DFT results

[SevenNet-0+D3(BJ) (machine-learned potential)] tetragonal AZTS in #121: average volume per atom = 22.6 Å³ per atom
[hybrid DFT (HSE06)] orthorhombic ZrSi2C3 in #44: formation energy = -0.10 eV per atom
[rVV10] tetragonal germanium(IV) chloride in #121 (remark: without LO-TO splitting): maximum zone-center phonon frequency (no LO-TO splitting) = 405 1/cm
[DFT (r2SCAN)] tetragonal Ga2AlAs3 in #119, under 1.5 GPa pressure (remark: doubtful: two programs disagree under PBEsol): lattice contribution to the c-axis thermal conductivity at 300 K = 31.76 W/(m K)
[optPBE-vdW] NbTe4 in P4/mcc: computed band-gap energy = 0.00 eV; vs expt.: band gap 0 eV (metallic, no gap)
[DFT-PBEsol] tetragonal FeNiCu2 in #99: magnetic moment = 0.75 μ_B/atom
[optB88-vdW] Au2GeSSe2 in Imm2 (remark: doubtful: it includes the strain energy of another functional's geometry): formation energy = -0.02 eV per atom
[DFT-PBEsol] Ba2ZnO3 in Cmc21: bulk elastic modulus = 65 GPa
[HSE03] rhombohedral Nb2Cr3Co in #166: average volume per atom = 13.2 Å³ per atom
[DFT (r2SCAN)] tetragonal FePdCu2 in #99, +2% axial strain in the [100] direction: magnetic moment = 0.83 μ_B/atom
[DFT-PBEsol] hexagonal V6Ge2P in #189: c33 = 285.7 GPa, c44 = 89.41 GPa, ν_VRH = 0.307, polycrystalline longitudinal elastic wave velocity v_l = 6.798 km s⁻¹, transverse wave speed c_T in a polycrystalline solid = 3.589 km s⁻¹, elastic-constant Debye temperature T_D = 506.6 K
[DFT (r2SCAN)] InGaAl2P2Sb2 in P2: directionally averaged hole effective mass (harmonic mean) = 0.218 m_0, maximum phonon frequency at Γ (simulation cell) = 377.5 1/cm, mixing enthalpy with respect to P2221 InAlPSb and P2221 GaAlPSb = 7.074 meV atom⁻¹
[DFT (r2SCAN)] tetragonal VNb2 in #139, using the VMo2 cell parameters: density of states within about 0.2 eV of the Fermi energy = 1.342 states/eV per atom, average v_F = 4.563 10⁵ m/s
[vdW-DF3-opt2] trigonal yttrium oxyselenide in #164: average volume per atom = 17.2 Å³ per atom
[DFT-PBEsol] monoclinic In4Al2NP5 in #6: formation energy = -0.23 eV per atom
[PET-OMat-S (machine-learned potential)] cubic SrPbFeTaO6 in #216 (remark: not the ground state): shear modulus (VRH average) = 83.54 GPa, E_Hill = 216.3 GPa, c11 = 266.8 GPa, c12 = 129.9 GPa, c44 = 95.43 GPa, ν_VRH = 0.295
[DFT-PBEsol] tetragonal digallium pentatelluride in #87, +1.5% axial strain in the [100] direction: average volume per atom = 30.3 Å³ per atom
[DFT (r2SCAN)] tetragonal K2PCl5 in #107: unit-cell edge length a = 7.271 Å, cell length c = 8.507 Å, mass density = 2.115 g/cc, average nearest-neighbour interatomic distance = 2.562 Å
[DFT (r2SCAN)] Al5P2As3 in I-4m2, -2% biaxial strain in the (110) plane: lowest zone-center optical phonon frequency (negative if imaginary) = 81.43 1/cm, mean high-frequency relative permittivity = 7.819, n_∞ (orientational average) = 2.796
[hybrid DFT (HSE06)] tetragonal Ti2Pt in #139: elastic-constant Debye temperature T_D = 367.9 K
[hybrid DFT (HSE06)] rhombohedral CdAl4P4Se in #160: computed band-gap energy = 2.29 eV
[DFT (r2SCAN)] monoclinic Y3Sc2GaN6 in #12: average volume per atom = 12.8 Å³ per atom
[DFT-PBEsol] cubic AgInC4N4 in #215, under 1.5 GPa pressure: ε(0) = 3.2
[DFT-PBEsol] tetragonal WPd3 in #139, under 2.5 GPa pressure: average volume per atom = 14.4 Å³ per atom
[hybrid DFT (HSE06)] rhombohedral GaAl3BAs5 in #160: computed direct gap E_g,dir = 0.983 eV
[PET-MAD-S 1.6 (machine-learned potential)] tetragonal TiSi4C5 in #82, +2.4% isotropic strain within the (001) plane: elastic strain energy = 12.24 meV atom⁻¹, mean in-plane stress σ_∥ (positive = tensile) = 7.418 GPa
[r²SCAN+D3(BJ)] monoclinic CsLiSnBr4Cl2 in #5: mixing enthalpy with respect to P312 CsLiSnCl6 and P312 CsLiSnBr6 = -1.529 meV atom⁻¹
[DFT (r2SCAN)] orthorhombic BaMg2SeS2 in #71: computed band-gap energy = 2.26 eV
[DFT (r2SCAN)] tetragonal WZrTa2Ge2 in #107: formation energy = -0.24 eV per atom
[DFT-PBEsol] rhombohedral CaMgPH in #166, +1% isotropic strain within the (11-20) plane: computed direct gap E_g,dir = 2.208 eV
[DFT-PBEsol] monoclinic BaAsPN4 in #9: average volume per atom = 14.2 Å³ per atom
[r²SCAN+D3(BJ)] tetragonal CsMg4PAs2 in #123: average volume per atom = 25.7 Å³ per atom